DFT results

Formula; Symmetry; Theory; Formation enthalpy [eV per atom]
Sr4Co3C5; P-1; r²SCAN; -0.06
NaCuF3 (sodium trifluorocuprate); P21/c, no. 14; r2SCAN+U; -2.35
Na2ZrMo3O12; C2/c, no. 15; r²SCAN; -2.43
Y4Pt3Cu; Pm, no. 6; r²SCAN; -1.10